Computed values

- GaSb3S2Se2Te2 (Cm): r²SCAN+D3(BJ) mean distance between the gallium site and the 6 closest atoms 2.662 Å
- NbAu2Se (No. 166): HSE06 hybrid DFT volume per atom 20 Å³ per atom
- NiRuF6 (P312), -3% uniaxial strain along [1-100]: r2SCAN meta-GGA a-axis lattice constant 4.717 Å, unit-cell parameter c 4.655 Å, mass per unit volume 4.976 g cm⁻³, average distance from each atom to its closest neighbor 1.939 Å, smallest first-neighbour distance of ruthenium 1.932 Å, longest Ru–neighbour distance in the first coordination sphere 1.935 Å
- Cs2PbF2Br2Cl2 (Fmmm): HSE06 hybrid DFT volume per atom 33 Å³ per atom
- Ni2ScSi3 (No. 139): r2SCAN meta-GGA enthalpy of formation -0.7 eV per atom
- CaRbSbBr6 (No. 162): r²SCAN+rVV10 calculated band gap 1.2 eV
- Al3CuCo2 (No. 123), (100) plane strained biaxially by -0.75%: PET-OMat-S (machine-learned potential) strain energy 0.923 meV/atom, mean in-plane stress (negative in compression) -1.596 GPa
- Pt6Co5Mo (No. 71): SevenNet-l3i5 (machine-learned potential) K0 213 GPa
- Ti2HfTe6 (No. 162), (0001) plane strained biaxially by +1.2%: rev-vdW-DF2 strain energy 1.855 meV/atom, mean in-plane stress (negative in compression) 1.032 GPa
- low-temperature monoclinic barium bismuthate (No. 14): rSCAN (remark: doubtful: it includes the strain energy of another functional's geometry) enthalpy of formation -2.0 eV per atom
- SnCoCuSe4 (No. 74), (001) plane strained biaxially by +3%: HSE06 hybrid DFT volume per atom 22 Å³ per atom
- ordered Ga0.5Al0.5P (No. 25): SOGGA11 (remark: doubtful: it includes the strain energy of another functional's geometry) enthalpy of formation -0.6 eV per atom
- zinc silicate phase II, under uniaxial strain of -1% in the [001] direction: TPSS (remark: doubtful) direction-averaged hole mass mh (harmonic mean) 2.696 m_0
- Al4GaSb5 (I-4): PET-MAD-S 1.6 (machine-learned potential) K0 50 GPa
- CuPt5 (No. 189): SevenNet-l3i5 (machine-learned potential) G_VRH 49.57 GPa, Young's modulus E in the Hill approximation 137.6 GPa, energy difference ΔE with respect to the Cmmm phase 49.52 meV/atom, Hill-averaged Poisson ratio 0.388, longitudinal wave velocity of the polycrystalline aggregate 3.791 km s⁻¹, vt (polycrystal) 1.619 km s⁻¹
- ordered CoPdSb0.5As0.5 (No. 99): r2SCAN meta-GGA density of states within about 0.2 eV of the Fermi energy 0.197 states/eV per atom
- PdZrSi (No. 186): rSCAN density of states within about 0.2 eV of the Fermi energy 0.255 states/eV per atom
- ZnPt5 (No. 123): vdW-DF-cx (remark: without LO-TO splitting) ω_max(Γ) 213 cm-1
- TiRu2VN4 (No. 156): TM (remark: doubtful: it includes the strain energy of another functional's geometry) enthalpy of formation -0.4 eV per atom
- GaNi4Zr2Sb (No. 164): MACE-MPA-0 (machine-learned potential) enthalpy of formation -0.6 eV per atom
- cubic Laves phase lanthanum dialuminide (No. 227): MACE-MPA-0 (machine-learned potential) frequency of the lowest Γ-point optical mode (negative values denote imaginary frequencies) 84.70 cm-1
- Co5Y2P2 (No. 123), (001) plane strained biaxially by -1.5%: GGA-PBEsol volume per atom 13 Å³ per atom
- As2SSe2 (No. 12), at a pressure of 2 GPa: r²SCAN+D4 calculated band gap 0.8 eV [experiment: As2SSe2 (amorphous) at ambient pressure: optical gap = 1.62 eV (298 K, glass; edge at 15% transmission, 0.178 cm thick (absorption about 8 cm-1), optical transmission)]
- TiLiNa2Cl6 (No. 164): GGA-PBEsol frequency of the lowest Γ-point optical mode (negative values denote imaginary frequencies) -72.56 cm-1